Calculated properties

Within r2SCAN meta-GGA, CuAuBa2As2 (No. 38) is found to have an average volume per atom of 26 Å³/atom.